Computed values

PBEsol (partly with r2SCAN force constants) + T-matrix and Boltzmann transport run on 4H-carborundum, F_C, 4H phase, 1×10²⁰ cm⁻³ of off-center F_C(h) in the -1 charge state, without electron-phonon scattering (remark: the same calculation in r2SCAN missed its lab check on dopants that give free carriers; from a small supercell, whose images affect the defect strongly) finished: ⟨τ_ph-def⁻¹⟩ at 2 THz (mass difference only) = 0.0051 ns⁻¹, ⟨τ_ph-def⁻¹⟩ at 3 THz (mass difference only) = 0.026 ns⁻¹, ⟨τ_ph-def⁻¹⟩ at 4 THz (mass difference only) = 0.088 ns⁻¹, ⟨τ_ph-def⁻¹⟩ at 6 THz (mass difference only) = 0.55 ns⁻¹, ⟨τ_ph-def⁻¹⟩ at 8 THz (mass difference only) = 3.2 ns⁻¹, ⟨τ_ph-def⁻¹⟩ at 12 THz (mass difference only) = 2.3 ns⁻¹